Computed values

* Ti3PtSe6 (R-3), neutral Pt-on-Ti antisite (site 2 of 2), 30-atom cell: HSE06 (remark: doubtful: the average over energy may be far from the value at the Fermi level itself, and can even change the other way) density of states within about 0.4 eV of the Fermi level 0.349 states/eV per atom
* ZnIn2GeO6 (R3), Mg substituting for In (site 1 of 2), 1 in 8: r2SCAN lattice constant a 5.245 Å, lattice constant c 13.92 Å, mean distance from the doped site to its 6 nearest neighbours 2.107 Å, change in volume per atom -1.174 %
* ordered NbAs₀.₅P₀.₅ (Imm2), (010) slab, 10.2 Å thick film: r2SCAN computed band gap 0.00 eV
* Fe₁₃CoIr₂ (P4/mmm): r²SCAN+rVV10 net moment 2.43 μB/atom
* Ir₄Rh₅ (I4/mmm): r2SCAN volume 13.9 Å³/atom
* B1 NaH, (001) slab, 14.3 Å thick film: LDA surface energy 0.29 J/m2
* ScCu₂Si (Cmcm), (001) slab, 12.6 Å thick film: PBEsol density of states within about 0.2 eV of the Fermi level 0.349 states/eV per atom
* MoCo₃Al₂ (P4/mmm), (101) slab, 10.5 Å thick film: BLYP work function 3.48 eV
* Hf2VN3 (P-3m1): PBEsol (remark: doubtful; without LO-TO splitting) top optical phonon 568 cm-1
* HfZrAsP (R3m), (11-20) surface, 7.3 Å film: LDA work function 4.24 eV
* Ir4PtCu (Amm2): r2SCAN lattice constant a 4.462 Å, lattice constant b 8.093 Å, lattice constant c 4.677 Å, density 20.20 g/cm³, mean distance to the nearest neighbour 2.689 Å, mean distance from Pt to its 12 nearest neighbours 2.715 Å
* MgPtZn (F4̄3m): PBEsol+SOC (remark: doubtful) density of states within about 0.4 eV of the Fermi level 0.332 states/eV per atom
* ordered Cd₀.₂₅Zn₀.₇₅Se₀.₅Te₀.₅ (Pmm2), neutral vacancy on the zinc sublattice (VZn) (next to 4 Te), relative to the pure elements, supercell of 32 atoms: HSE06 (remark: doubtful: it includes the strain energy of another functional's geometry) defect formation energy 3.16 eV
* Pt4Ni3Sn (I4/mmm): PBEsol bulk modulus 234 GPa
* Sr₄TiCoO₈ (Cmmm): PBEsol density of states within about 0.4 eV of the Fermi level 0.320 states/eV per atom, spin polarisation near the Fermi level -71.47 %, largest spin moment on one atom 0.700 μB
* CuSnO₂ (P4mm): rev-vdW-DF2 (remark: doubtful: the cell and its end members may not have kept one structure) energy of mixing from SnO and CuO in the P4/nmm structure 42.02 meV/atom
* TiNbWAl9 (Cm), neutral Al vacancy (next to 8 Al, 3 Nb and 1 Ti), 36-atom cell: LDA density of states within about 0.4 eV of the Fermi level 0.367 states/eV per atom
* Hf₂TiCN₂ (P3̄m1), neutral vacancy on the hafnium sublattice (VHf), relative to the pure elements, supercell of 24 atoms: PET-MAD-S 1.6 (machine-learned potential) defect formation energy 5.34 eV
* AgCu₄Bi (F4̄3m), nickel at the copper position (NiCu), on 1 of 16 sublattice sites: MS0 density of states within about 0.4 eV of the Fermi level 0.339 states/eV per atom
* GdRhSi (Pnma): HSE06 (remark: doubtful: it includes the strain energy of another functional's geometry) energy of formation -1.11 eV/atom
* ordered MgIn₀.₅Al₁.₅O₄ (C2/m), neutral vacancy on the magnesium sublattice (VMg), 28-site supercell: PBEsol+SOC net spin moment of the cell 2 μB, largest spin moment on one atom 0.398 μB, largest orbital moment on one atom, in size 0.002 μB
* Mo₂GaC MAX phase (P6₃/mmc): HSE06 density of states within about 0.4 eV of the Fermi level 0.436 states/eV per atom
* CaInClBr₂ (Cmcm), neutral vacancy on the chlorine sublattice (VCl), relative to the pure elements, supercell of 30 atoms: rVV10 defect formation energy 4.21 eV
* NaLi₂Sb (Fm3̄m), neutral antisite lithium on the antimony sublattice (LiSb), 32-site supercell: r²SCAN+SOC (remark: doubtful) net spin moment of the cell 1.968 μB
* MgLa₃In₁₂ (P4/mmm): SG4 density of states within about 0.4 eV of the Fermi level 0.453 states/eV per atom
* CaAu₂ (Imma): r²SCAN+D4 density of states within about 0.4 eV of the Fermi level 0.312 states/eV per atom
* BaAsF (Cmcm): HISS+SOC computed band gap 0.00 eV
* Hg₃Zn₃Se₄Te₂ (Cm): MGGAC computed widest gap near the Fermi level 1.102 eV, computed gap between filled and empty levels 1.102 eV
* ScTiMn4 (F-43m), neutral Ti-on-Sc antisite, 24-atom cell: AM05 density of states within about 0.4 eV of the Fermi level 1.258 states/eV per atom, spin polarisation near the Fermi level 26.92 %, net spin moment of the cell 8.846 μB, largest spin moment on one atom 0.689 μB
* CrSiTe₃ (R3̄): rev-vdW-DF2 volume 27.4 Å³/atom
* Rb₂Cu₂TiTe₄ (C222), selenium at the tellurium position (SeTe), on 1 of 16 sublattice sites: HISS computed widest gap near the Fermi level 1.773 eV, computed gap between filled and empty levels 1.773 eV
* ordered CaCd₀.₇₅Hg₀.₂₅Ge (I4̄2m): PET-OMat-S (machine-learned potential) bulk modulus 46 GPa